Calculated properties

hydrogenated amorphous silicon carbonitride (SiCN:H) with 21% H (modelled as Si46N32C26H28), reaction Si-H + HBr → Si-Br + H2 of one molecule with one Si-H bond, at one 1.49 Å bond picked for a low product, with the attacked Si bonded to 1 H, 2 N and 1 C, and the leaving H to 1 Si; rev-vdW-DF2 on r2SCAN+rVV10 geometries (remark: not checked against measurements; the glass is a bond-switching model; this glass's gap and easiest reactions may be those of defects); relative energy ΔE of the reactant complex (free gas + empty glass = 0): -0.04 eV
amorphous SiO2 structure of typical density obtained via bond-switching moves, reaction Si-O + HBr → Si-Br + H-O of one molecule with one Si-O bond, one representative site, d(Si–O) = 1.6 Å, ∠Si–O–Si = 147°, attacked Si bound to 4 O, leaving O to 2 Si; PBE0-D3(BJ) on r2SCAN+rVV10 geometries (remark: not checked against measurements; the glass is a bond-switching model); relative energy ΔE of the reactant complex (free gas + empty glass = 0): -0.01 eV
non-crystalline SiC hydrogenated to 42 at.% H (cell formula Si40C44H60), reaction Si-Si + H2S → Si-SH + H-Si of one molecule with one Si-Si bond, cleaving one typical 2.47 Å bond, attacked Si center with 3 C and 1 Si ligands, leaving Si with 3 C and 1 Si, angles to the bond at the leaving atom 101°, 110° and 119°; r2SCAN on r2SCAN+rVV10 geometries (remark: not checked against measurements; the glass is a bond-switching model); relative energy ΔE of the reactant complex (free gas + empty glass = 0): 2.44 eV
non-crystalline GeS2, reaction S-S + CH3OH → S-OCH3 + H-S of one molecule with one S-S bond, at a representative 2.05 Å bond whose attacked S binds 1 S and 1 Ge and whose leaving S binds 1 S and 1 Ge at 93° to the bond; r2SCAN+rVV10 (remark: not checked against measurements; a learned potential made the glass); relative energy ΔE of the reactant complex (free gas + empty glass = 0): -0.34 eV
non-crystalline GeSe, reaction Ge-Ge + H2 → Ge-H + H-Ge of one molecule with one Ge-Ge bond, at one 2.52 Å bond picked as typical, with the attacked Ge bonded to 4 Ge, and the leaving Ge to 2 Se and 2 Ge at angles of 85°, 114° and 120° to the bond; rev-vdW-DF2 on r2SCAN+rVV10 geometries (remark: not checked against measurements; a learned potential made the glass); relative energy ΔE of the reactant complex (free gas + empty glass = 0): 0.21 eV
amorphous SiO2 with one OH group to six Si (modelled as Si36O75H6), reaction Si-O + HBr → Si-Br + H-O of one molecule with one Si-O bond, at one 1.64 Å bond picked for a low transition state, with the attacked Si bonded to 4 O, and the leaving O to 2 Si at an angle of 125° to the bond; r2SCAN on r2SCAN+rVV10 geometries (remark: not checked against measurements; the glass is a bond-switching model); relative energy ΔE of the reactant complex (free gas + empty glass = 0): -0.18 eV
amorphous SiOCN with 11 at.% H (Si40O40N18C10H14 model), reaction Si-O + CH3OH → Si-OCH3 + H-O of one molecule with one Si-O bond, attack at the Si of one SiO2N2 unit, 1.62 Å bond taken as typical, leaving O shared by 2 Si with a bridging angle of 130°; PBE0-D3(BJ) on r2SCAN+rVV10 geometries (remark: not checked against measurements; the glass is a bond-switching model); relative energy ΔE of the reactant complex (free gas + empty glass = 0): -0.18 eV
non-crystalline WO3, reaction W-O + NH3 → W-NH2 + H-O of one molecule with one W-O bond, for cleavage of one 1.94 Å bond selected for a low transition-state energy, where the attacked W has 5 O neighbors and the departing O has 2 W neighbors, with an W–O–W angle of 105°; PBE0-D3(BJ) on r2SCAN+rVV10 geometries (remark: not checked against measurements; a learned potential made the glass; other bonds change too; its cells are open ones, with large voids; the search is unsure in glasses with a metal; counted from a lower form of the glass); relative energy ΔE of the reactant complex (free gas + empty glass = 0): -1.78 eV
non-crystalline Si4O5N2, reaction Si-O + HCl → Si-Cl + H-O of one molecule with one Si-O bond, attack at the Si of one SiO3N1 unit, 1.62 Å bond taken as typical, leaving O shared by 2 Si with a bridging angle of 124°; r2SCAN on r2SCAN+rVV10 geometries (remark: not checked against measurements; a learned potential made the glass); relative energy ΔE of the reactant complex (free gas + empty glass = 0): 0.20 eV
Si-rich hydrogenated amorphous silicon nitride (a-SiN:H, 13 at.% H, Si52N56H16 supercell), reaction Si-H + HCl → Si-Cl + H2 of one molecule with one Si-H bond, local environment of one 1.48 Å bond selected for an energetically low transition state: target Si linked to 1 H and 3 N, outgoing H to 1 Si; r2SCAN+rVV10 (remark: not checked against measurements; the glass is a bond-switching model); relative energy ΔE of the reactant complex (free gas + empty glass = 0): -0.38 eV
non-crystalline La2Si2O7, reaction La-O + CH3OH → La-OCH3 + H-O of one molecule with one La-O bond, one representative bond of length 2.74 Å between the attacked La (bound to 7 O) and the departing O (bound to 4 La, at 94°, 105° and 133° to the bond); r2SCAN+rVV10 (remark: not checked against measurements; a learned potential made the glass; other bonds change too; the search is unsure in glasses with a metal); relative energy ΔE of the reactant complex (free gas + empty glass = 0): 1.42 eV
amorphous Si2N2O, reaction Si-O + H2S → Si-SH + H-O of one molecule with one Si-O bond, at one 1.64 Å bond picked as typical, with the attacked Si bonded to 1 O and 3 N, and the leaving O to 2 Si at an angle of 114° to the bond; r2SCAN+rVV10 (remark: not checked against measurements; a learned potential made the glass; other bonds change too); relative energy ΔE of the reactant complex (free gas + empty glass = 0): 1.50 eV
amorphous SiBCN with 8 at.% H (Si28B24N54C8H10 model), reaction Si-N + CH3OH → Si-OCH3 + H-N of one molecule with one Si-N bond, single typical site: bond length 1.79 Å, Si under attack with 4 N neighbors, departing N with 3 Si neighbors and angles to the bond of 114° and 132°; PBE0-D3(BJ) on r2SCAN+rVV10 geometries (remark: not checked against measurements; the glass is a bond-switching model; this glass's gap and easiest reactions may be those of defects); relative energy ΔE of the reactant complex (free gas + empty glass = 0): -0.67 eV
amorphous InGaZnO4, reaction In-O + NH3 → In-NH2 + H-O of one molecule with one In-O bond, at one 2.14 Å bond picked as typical, with the attacked In bonded to 6 O, and the leaving O to 1 Ga and 2 In at angles of 120° and 131° to the bond; r2SCAN+rVV10 (remark: not checked against measurements; a learned potential made the glass; other bonds change too; the search is unsure in glasses with a metal); relative energy ΔE of the reactant complex (free gas + empty glass = 0): 1.64 eV
non-crystalline LaAlO3, reaction Al-O + H2O → Al-OH + H-O of one molecule with one Al-O bond, single site picked for low TS energy, d(Al–O) = 1.71 Å, attacked Al coordination 4 O, leaving O coordination 1 Al + 2 La, angles to the bond at that O = 128°, 130°; PBE0-D3(BJ) on r2SCAN+rVV10 geometries (remark: not checked against measurements; a learned potential made the glass; other bonds change too; the search is unsure in glasses with a metal; includes a lasting rearrangement of the glass); relative energy ΔE of the reactant complex (free gas + empty glass = 0): -0.38 eV
amorphous silicon oxycarbide with 9% C and no H (modelled as Si42C10O64), reaction Si-C + H2S → Si-SH + H-C of one molecule with one Si-C bond, at one 1.88 Å bond picked as typical, with the attacked Si bonded to 2 O and 2 C, and the leaving C to 4 Si at angles of 87°, 109° and 139° to the bond; PBE0-D3(BJ) on r2SCAN+rVV10 geometries (remark: not checked against measurements; the glass is a bond-switching model); relative energy ΔE of the reactant complex (free gas + empty glass = 0): -0.50 eV
non-crystalline Zn2SiO4, reaction Si-O + NH3 → Si-NH2 + H-O of one molecule with one Si-O bond, at one 1.65 Å bond selected for low product energy, attacked Si coordinated by 4 O, leaving O by 1 Si and 2 Zn, its other bonds at 119° and 123° to the breaking bond; r2SCAN on r2SCAN+rVV10 geometries (remark: not checked against measurements; a learned potential made the glass; other bonds change too; the search is unsure in glasses with a metal); relative energy ΔE of the reactant complex (free gas + empty glass = 0): 1.59 eV